Formula  Case  Theory  Remark  ΔZPE of sublimation [kJ mol⁻¹]
solid Re(C8H7)(CO)3 (C8H7 has SMILES C1=Cc2ccc[c-]2C1)  molecular crystal, space group P-1, 2 formula units per primitive cell  rev-vdW-DF2  this method missed its lab check on differences between like compounds  -3.3
the sublimation Ag4(C10H17N2)4(s) → Ag4(C10H17N2)4(g) (C10H17N2 has SMILES CC1(C)CC2CC(C)(C)[N-]C2=N1)  molecular crystal, space group Fddd, 2 formula units per primitive cell, an ordered model of a disordered crystal  rev-vdW-DF2  this method missed its lab check on differences between like compounds  -5.8
solid Ba(C11H21N2)2 (C11H21N2 has SMILES CC(=CC(C)=NC(C)C)[N-]C(C)C)  molecular crystal, space group C2/c, 2 formula units per primitive cell, hypothetical packing copied from the Sr analogue  rev-vdW-DF2  this method missed its lab check on differences between like compounds  -2.9
sublimation Hf2(thd)2(OiPr)6(s) → Hf2(thd)2(OiPr)6(g)  molecular crystal, P$\bar{1}$, 1 formula unit per primitive cell, disordered crystal approximated by an ordered cell  rev-vdW-DF2  this method missed its lab check on differences between like compounds  -2.3
sublimation 1/2 Al2(NMe2)4(Me)2(s) → AlC5H15N2(g)  molecular lattice, sp. gr. P21/c, primitive-cell Z = 4, hypothetical packing borrowed from the Ga congener, ordered version of a disordered structure  rev-vdW-DF2  this method missed its lab check on differences between like compounds  -5.7
solid Cr(C10H15N)(CO)3 (C10H15N has SMILES CC(c1ccccc1)N(C)C)  molecules packed in space group P212121, Z(primitive) = 4  rev-vdW-DF2  this method missed its lab check on differences between like compounds  -4.1